PBEsol predicts that the Ruddlesden-Popper form of Sr3Hf2O7 ((001) film at 0% biaxial strain, space group Cmc21) (remark: not checked against measurements) has a lowest zone-center optical phonon (24-atom cell, no LO-TO splitting) of 71 cm-1 and a highest zone-center optical phonon (24-atom cell, no LO-TO splitting) of 801 cm-1.

PBEsol gives rutile TiO2 with 1 Ge for Ti in 8 formula units ((001) film at +2% biaxial strain, space group P1) (remark: not checked against measurements) a lowest zone-center optical phonon (24-atom cell, no LO-TO splitting) of 26 cm-1 and a highest zone-center optical phonon (24-atom cell, no LO-TO splitting) of 771 cm-1.

PBEsol predicts that rutile-type TiO2 with 2 substitutional Al on the Ti sublattice and 1 vacancy on the O sublattice per 8-formula-unit cell (most energetically favorable configuration examined, (101) film with -1% biaxial misfit strain, symmetry P1) (remark: not checked against measurements) has a lowest zone-center optical phonon (23-atom cell, no LO-TO splitting) of 94 cm-1 and a highest zone-center optical phonon (23-atom cell, no LO-TO splitting) of 860 cm-1.

PBEsol gives (Be, Ta) co-doped rutile TiO2 with 1 Be and 2 Ta on Ti sites in 8 formula units (most stable ordering identified (Cm), optimized at zero stress) (remark: not checked against measurements; the rutile cell is partly reconstructed) a lowest zone-center optical phonon (24-atom cell, no LO-TO splitting) of 48 cm-1 and a highest zone-center optical phonon (24-atom cell, no LO-TO splitting) of 883 cm-1.

PBEsol gives perovskite-type PrScO3 (sp. gr. Pnma, zero external stress) (remark: not checked against measurements) a lowest zone-center optical phonon (20-atom cell, no LO-TO splitting) of 91 cm-1 and a highest zone-center optical phonon (20-atom cell, no LO-TO splitting) of 661 cm-1.

PBEsol gives a rocksalt MgO/CaO (110) superlattice (3 and 1 cation planes in turn, stress-free, space group Pmmm) (remark: not checked against measurements) a lowest zone-center optical phonon (16-atom cell, no LO-TO splitting) of 162 cm-1 and a highest zone-center optical phonon (16-atom cell, no LO-TO splitting) of 584 cm-1.

PBEsol predicts that rutile-type TiO2 with 2 substitutional Al on the Ti sublattice and 1 vacancy on the O sublattice per 16-formula-unit cell (lowest-energy configuration found, (110) film epitaxially strained to IrO2, space group Cm) (remark: not checked against measurements; the rutile cell can't hold a distortion that may lower it; for one orientation of the dopants) has a lowest zone-center optical phonon (47-atom cell, no LO-TO splitting) of 63 cm-1 and a highest zone-center optical phonon (47-atom cell, no LO-TO splitting) of 868 cm-1.

PBEsol predicts that rutile-type TiO2 with 2 substitutional Sc on the Ti sublattice and 1 vacancy on the O sublattice per 8-formula-unit cell (lowest-energy configuration found, (110) film under 0% biaxial strain, space group Imm2) (remark: not checked against measurements; for one orientation of the dopants) has a lowest zone-center optical phonon (23-atom cell, no LO-TO splitting) of 110 cm-1 and a highest zone-center optical phonon (23-atom cell, no LO-TO splitting) of 815 cm-1.

PBEsol predicts that the 8-formula-unit SrTiO3 perovskite supercell with 1 Na substituted for Sr and 1 F for O (most stable ordering identified (Cm), optimized at zero stress) (remark: not checked against measurements) has a lowest zone-center optical phonon (40-atom cell, no LO-TO splitting) of 47 cm-1 and a highest zone-center optical phonon (40-atom cell, no LO-TO splitting) of 825 cm-1.

PBEsol gives rutile-type TiO2 with 2 substitutional Al on the Ti sublattice and 1 vacancy on the O sublattice per 8-formula-unit cell (lowest arrangement found, (110) film strained 50% of the way to the lattice of MoO2, space group Cm) (remark: not checked against measurements) a lowest zone-center optical phonon (23-atom cell, no LO-TO splitting) of 64 cm-1 and a highest zone-center optical phonon (23-atom cell, no LO-TO splitting) of 861 cm-1.

PBEsol predicts that (Ca, Ta) co-doped rutile TiO2 with 1 Ca and 2 Ta on Ti sites in 16 formula units (lowest in energy of the arrangements tried, cell shape and volume relaxed, space group P1) (remark: not checked against measurements; the rutile cell can't hold a distortion that may lower it) has a lowest zone-center optical phonon (48-atom cell, no LO-TO splitting) of 55 cm-1 and a highest zone-center optical phonon (48-atom cell, no LO-TO splitting) of 839 cm-1.

PBEsol predicts that TiO2 in the rutile structure with Al on 1 of the Ti sites and F on 1 of the O sites in 8 formula units (most energetically favorable configuration examined, (110) film with +2% biaxial misfit strain, symmetry P1) (remark: not checked against measurements) has a lowest zone-center optical phonon (24-atom cell, no LO-TO splitting) of 62 cm-1 and a highest zone-center optical phonon (24-atom cell, no LO-TO splitting) of 792 cm-1.

PBEsol gives perovskite-type BaZrO3 ((001) film, -2% epitaxial strain, I4/mcm structure) (remark: not checked against measurements) a lowest zone-center optical phonon (20-atom cell, no LO-TO splitting) of 83 cm-1 and a highest zone-center optical phonon (20-atom cell, no LO-TO splitting) of 806 cm-1.

PBEsol predicts that perovskite SrHfO3 with 1 Sr substituting for Hf and 1 O vacancy per 8 formula units (lowest in energy of the arrangements tried, cell shape and volume relaxed, space group P1) (remark: not checked against measurements) has a lowest zone-center optical phonon (39-atom cell, no LO-TO splitting) of 50 cm-1 and a highest zone-center optical phonon (39-atom cell, no LO-TO splitting) of 796 cm-1.

PBEsol predicts that perovskite SrHfO3 with 2 Ta for Hf and 1 Sr vacancy in 8 formula units (lowest arrangement found, stress-free, space group P1) (remark: not checked against measurements) has a lowest zone-center optical phonon (39-atom cell, no LO-TO splitting) of 67 cm-1 and a highest zone-center optical phonon (39-atom cell, no LO-TO splitting) of 850 cm-1.

PBEsol gives rutile TiO2 with 4 Ga_Ti and 2 V_O per 8-f.u. cell (lowest in energy of the arrangements tried, cell shape and volume relaxed, space group P1) (remark: not checked against measurements; the rutile cell is probably only metastable) a lowest zone-center optical phonon (22-atom cell, no LO-TO splitting) of 97 cm-1 and a highest zone-center optical phonon (22-atom cell, no LO-TO splitting) of 833 cm-1.